Calculations on Mo2FeCoIrPt3 (space group P4mm, no. 99) with DFT-r2SCAN yield a bulk modulus of 250 GPa.